Computed values

OFR2 run on LaZn2In (space group Cmcm) finished: near-Fermi-level density of states (DOS, window half-width ≈ 0.2 eV) = 0.357 states/eV per atom